{"compound": "Sr₃ScNb₂O₉", "space_group": "P3̄m1", "method": "r2SCAN meta-GGA", "volume [Å³/atom]": 13.2}
{"compound": "FeV2O6", "space_group": "P42nm", "method": "HSE06 hybrid DFT", "computed Eg (direct) [eV]": 2.23}
{"compound": "Rb₂NbSCl₅", "space_group": "I4mm", "method": "r2SCAN+rVV10", "bulk modulus B [GPa]": 19}
{"compound": "Mg2AgAuAs2", "space_group": "Pm", "method": "r2SCAN meta-GGA", "orbital-resolved DOS at EF for Ag 4d (eV⁻¹ per Ag atom)": 0.014, "orbital-resolved DOS at EF for Au 5d (eV⁻¹ per Au atom)": 0.017, "orbital-resolved DOS at EF for As 4s (eV⁻¹ per As atom)": 0.009, "orbital-resolved DOS at EF for As 4p (eV⁻¹ per As atom)": 0.080}